In2Al2P3As (Pm), substitutional selenium on the arsenic site, 1 in every 4 substituted | r²SCAN | lattice parameter along the a axis: 7.002 Å | b: 4.045 Å | cell length c: 7.086 Å | average distance from the impurity site to the 4 nearest atoms: 2.625 Å | change in average atomic volume: 0.444 %
CsPbBrCl2 (P4/mmm) | r²SCAN | effective mass of electrons: 0.23 mₑ
PtNi3Ge2Si2 (Pm), neutral Pt interstitial, 32-atom cell | r²SCAN | N(E) within ~0.4 eV of EF: 0.296 states/eV per atom
Ta2NbN3 (R32), neutral vacant tantalum site, supercell size: 24 atoms | r²SCAN (remark: doubtful: the moment doesn't fit the electron count, so bands are partly filled on this k-mesh) | total magnetic moment per cell: 1.268 μB | highest spin magnetic moment among all atomic sites: 0.102 μB
CoCu (P-6m2) | PBEsol | N(E) within ~0.2 eV of EF: 1.052 states/eV per atom | average Fermi velocity: 3.036 10⁵ m/s | electron spin polarization in an energy window around EF: -66.78 % | highest spin magnetic moment among all atomic sites: 1.532 μB
AuCu2AsSe2S2 (Cmm2) | PBE+D4 | average volume per atom: 21 Å³/atom
TiTaSi2 (Immm), (100)-oriented surface, t_film = 7.1 Å | PBEsol | work function: 4.1 eV
InGaBi2 (P-4m2), (001)-oriented surface, t_film = 19.1 Å | PBE+D3(BJ) (remark: doubtful) | N(E) within ~0.2 eV of EF: 0.274 states/eV per atom
ScInN2 (P3m1) | r²SCAN | enthalpy of formation: -1.0 eV atom⁻¹
KLaTi2O6 (P4/mmm), substitutional barium on the lanthanum site, 1 in every 4 substituted | PBEsol (remark: doubtful) | total magnetic moment per cell: 0.301 μB | highest spin magnetic moment among all atomic sites: 0.020 μB
AgBiMo2O8 (I-4) | PBE0 | computed largest gap near EF: 4.083 eV | computed E_LUMO − E_HOMO: 4.083 eV
HfPtGe2 (Pmn21), (100) surface, 5.8 Å film | PBEsol | work function: 4.3 eV